DFT results

bare Cu(111), surface Cu atom (bonded to H and 9 Cu, and to Si of the adsorbate; 0.1 Å above the adsorbate-free surface's top heavy atom; one of 2 alike) beside the adsorbed product of the step SiH4 → SiH3* + H*, coverage 1.14 per nm² by RPBE ΔSCF on r2SCAN+rVV10 geometries (remark: its lab check passed, but had no case like this; the product may have lower forms) -> Cu 2p3/2 XPS peak position on a Fermi-referenced binding-energy scale calibrated with one measured line 932.93 eV, copper 2p3/2 core-electron binding energy shift (ΔCEBE) from the same level in the substrate 0.12 eV